DFT (PBEsol) predicts that SrYAg₂ [No. 123] (on the lattice of SrCaAg2) has a ρ0 × λ (∥ c) of 12.62 10⁻¹⁶ Ω m². r2SCAN meta-GGA gives YTi₂InC [No. 123] (on the lattice of ScTi2InC) a ρ0 × λ (∥ c) of 15.66 10⁻¹⁶ Ω m². DFT (PBEsol) gives Rh₂PtAl₃ [No. 123] a ρ0 × λ (∥ c) of 27.46 10⁻¹⁶ Ω m². r2SCAN meta-GGA predicts that CaY₂InO [No. 123] has a ρ0 × λ (∥ c) of 38.22 10⁻¹⁶ Ω m². DFT (PBEsol) predicts that WCu5 [R32] (on the lattice of WPt5) (remark: doubtful: the cells may be in different spin or electronic states, so their differences needn't come from the stated change) has a ρ0 × λ (∥ c) of 29.17 10⁻¹⁶ Ω m². r2SCAN meta-GGA gives CaCu₃B [No. 187] a ρ0 × λ (∥ c) of 6.155 10⁻¹⁶ Ω m². r2SCAN meta-GGA gives Ti₃TaIn₂ [No. 123] (remark: doubtful) a ρ0 × λ (∥ c) of 164.5 10⁻¹⁶ Ω m². DFT (PBEsol) predicts that AlLa₂Y [No. 119] has a ρ0 × λ (∥ c) of 13.97 10⁻¹⁶ Ω m². EV93 predicts that Hf₂TaC₂N [No. 107] has a ρ0 × λ (∥ c) of 17.90 10⁻¹⁶ Ω m². DFT (PBEsol) predicts that LaAu₂Zn₂B [No. 123] (on the lattice of LaRh2Zn2B) has a ρ0 × λ (∥ c) of 28.88 10⁻¹⁶ Ω m². DFT (PBEsol) predicts that KPt2As2 [I4/mmm] (on the lattice of KCo2As2) has a ρ0 × λ (∥ c) of 16.55 10⁻¹⁶ Ω m². r2SCAN meta-GGA predicts that AgIn₅ [No. 123] has a ρ0 × λ (∥ c) of 8.841 10⁻¹⁶ Ω m². r2SCAN meta-GGA predicts that Au4Li [I4/mmm] (on the lattice of Au4Cu) has a ρ0 × λ (∥ c) of 10.99 10⁻¹⁶ Ω m². r2SCAN meta-GGA gives TiPdIn [No. 194] (on the lattice of TiPdAl) a ρ0 × λ (∥ c) of 4.783 10⁻¹⁶ Ω m². DFT (PBEsol) gives MgLaRhGe2 [I-4m2] a ρ0 × λ (∥ c) of 20.23 10⁻¹⁶ Ω m², a Poisson's ratio from the Hill-averaged bulk and shear moduli of 0.269, a longitudinal sound velocity vl (polycrystalline) of 5.001 km s⁻¹, a transverse wave speed cT in a polycrystalline solid of 2.812 km s⁻¹ and a Debye temperature from elastic constants of 347.3 K. DFT (PBEsol) gives AuAg₅ [No. 189] a ρ0 × λ (∥ c) of 9.556 10⁻¹⁶ Ω m². r2SCAN meta-GGA gives SrCuSi [No. 129] (on the lattice of SrIrSi) a ρ0 × λ (∥ c) of 39.45 10⁻¹⁶ Ω m². DFT (PBEsol) gives LaCu2Ag3 [P6/mmm] (on the lattice of LaPt2Ag3) a ρ0 × λ (∥ c) of 8.249 10⁻¹⁶ Ω m². DFT (PBEsol) predicts that InGeGaTe₃ [No. 156] has a ρ0 × λ (∥ c) of 19.48 10⁻¹⁶ Ω m². DFT (PBEsol) gives ZrNbW₂Ge₂ [No. 99] (on the lattice of ZrNbV2Ge2) a ρ0 × λ (∥ c) of 18.99 10⁻¹⁶ Ω m². DFT (PBEsol) gives Ta2Nb2GeSi [P4mm] a ρ0 × λ (∥ c) of 21.29 10⁻¹⁶ Ω m². r2SCAN meta-GGA gives Ti₂PtPdGa₂ [No. 187] a ρ0 × λ (∥ c) of 4.784 10⁻¹⁶ Ω m². DFT (PBEsol) predicts that SrCa₂LiN [No. 123] (on the lattice of SrCa2AgN) has a ρ0 × λ (∥ c) of 17.30 10⁻¹⁶ Ω m². r2SCAN meta-GGA predicts that Mg2Si [P4/nmm] has a ρ0 × λ (∥ c) of 37.51 10⁻¹⁶ Ω m². r2SCAN meta-GGA predicts that Ca₂ZnAl₃ [No. 166] has a ρ0 × λ (∥ c) of 12.66 10⁻¹⁶ Ω m². DFT (PBEsol) predicts that Ba₂Zn₃Si [No. 187] (remark: doubtful) has a ρ0 × λ (∥ c) of 40.01 10⁻¹⁶ Ω m². r2SCAN meta-GGA gives PdNiSi [P4/nmm] a ρ0 × λ (∥ c) of 29.93 10⁻¹⁶ Ω m². r2SCAN meta-GGA predicts that CaZrP [P4/nmm] has a ρ0 × λ (∥ c) of 485.7 10⁻¹⁶ Ω m². r2SCAN meta-GGA predicts that MgWPt₂ [No. 123] has a ρ0 × λ (∥ c) of 11.61 10⁻¹⁶ Ω m². r2SCAN meta-GGA predicts that Mg₂LaAs₂ [No. 164] has a ρ0 × λ (∥ c) of 364.9 10⁻¹⁶ Ω m². r2SCAN meta-GGA gives BaMgGa [No. 129] (on the lattice of BaMgSi) a ρ0 × λ (∥ c) of 137.8 10⁻¹⁶ Ω m². r2SCAN meta-GGA gives CdYZn₄ [No. 191] a ρ0 × λ (∥ c) of 12.18 10⁻¹⁶ Ω m².